Calculated properties

Si(100)-(2×1):H surface (one H per dimer atom) after substitution of I for H at 0.8 sites/nm², recoil ejection of SiI from the surface, kick along the outward normal to the group SiI as a whole, which has 3 Si-Si bonds to the surface and whose Si lies 2.29 Å below the highest atom, 1.18 nm² cell at 0 K, one trajectory after a recoil of 33.0 eV / r²SCAN molecular dynamics / kinetic energy of SiI along the surface normal at t = 60.8 fs: 23.75 eV / kinetic energy of SiI along the surface normal at t = 70.02 fs: 23.06 eV / kinetic energy of SiI along the surface normal at t = 79.38 fs: 22.59 eV